{"formula": "(1 0 0)-oriented tetragonal LaZnRhGe2 surface", "sg": "I-4m2", "case": "4.2 Å thick film", "xc": "r²SCAN", "remark": "doubtful", "DOS within ~0.2 eV of E_F [states/eV per atom]": 0.669}
{"formula": "In5Al", "sg": "Cmmm", "case": "(100) surface, 10.1 Å film", "xc": "HSE", "remark": "doubtful", "DOS within ~0.2 eV of E_F [states/eV per atom]": 0.330}